AM05 run on zinc-blende GaP (F-43m, No. 216) finished: computed Eg = 1.63 eV; vs experimental value: band gap = 2.2 eV (zincblende, 300 K)